Calculated properties

Ba1 Pd9 Sr2 in #166 by DFT-r2SCAN => bulk modulus 101 GPa
LaHfAu2Ga2 in P-6m2 by DFT-r2SCAN => volume 21 Å³/atom
Au1 Cd1 Fr1 S2 in #67 by DFT-HSE06 => calculated least direct gap 3.21 eV, calculated band gap with spin-orbit coupling 2.86 eV, calculated least direct gap with spin-orbit coupling 3.04 eV
Fe1 Rh2 Sn1 in #225 by DFT-r2SCAN => unscreened plasma energy of free electrons 1.44 eV, lowest plasmon 14.08 eV, sunlight absorbed by an opaque piece 46 %, daylight through a 10 nm film 20 %, mean interband ε2 from 800 to 2500 nm 29
Cs1 F6 Pu1 Rb2 in #14 by DFT-r2SCAN => sizes of spin moments (with spin-orbit coupling, Pu) 4.22 μB, net spin moment (with spin-orbit coupling) 4.86 μB per formula unit
Mg5 Pt4 Sn1 in #123 by DFT-r2SCAN => volume 17 Å³/atom
La2IrGa3 in Fmmm by DFT-r2SCAN => plasma frequency 2.61 eV, rms Fermi velocity 3.13 ×10⁵ m/s, resistivity times mean free path 26.4 ×10⁻¹⁶ Ω m², lowest plasma frequency 2.02 eV, highest plasma frequency 2.94 eV, resistivity times mean free path along best axis 20.1 ×10⁻¹⁶ Ω m²
KTiCl3 in P1 by r2SCAN+U+rVV10 => volume 26 Å³/atom
Bi1 P2 Te3 Y6 in #12 by r2SCAN+rVV10 => interband ε2 (3 eV) 7.6, interband ε2 (5 eV) 9.9
Br6 K5 Tl1 in #12 by r2SCAN shifted to the HSE06 gap + SOC => refractive index at long wavelengths 1.72, electronic permittivity 2.95, refractive index at 589 nm 1.76, birefringence at long wavelengths 0.001, birefringence at 589 nm 0.001, Abbe number 25
Al3 C3 Ti2 V4 in #15 by DFT-r2SCAN => plasma frequency 2.74 eV, rms Fermi velocity 2.88 ×10⁵ m/s, resistivity times mean free path 20.5 ×10⁻¹⁶ Ω m², lowest plasma frequency 1.73 eV, highest plasma frequency 3.17 eV, resistivity times mean free path along best axis 16.2 ×10⁻¹⁶ Ω m²
Al2 O7 Si2 in #15 by DFT-HSE06 => calculated least direct gap 7.19 eV, calculated band gap with spin-orbit coupling 7.19 eV